Simulation summary

## OH-terminated α-cristobalite SiO$_{2}$(101) bearing 4.9 single Si–OH groups per square nanometer, surface O atom (bonded to Si, and to Si of the adsorbate; level with the adsorbate-free surface's top heavy atom) beside the adsorbed product of the step O-H* + SiMe3(NEt2) → O-SiMe2(NEt2)* + CH4, 0.61 nm⁻² coverage
r2SCAN+rVV10 results
remark: the product may have lower forms
interatomic distance between bonded O and Si atoms: 1.60 angstrom
substrate–adsorbate bond distance d(O–Si): 1.64 angstrom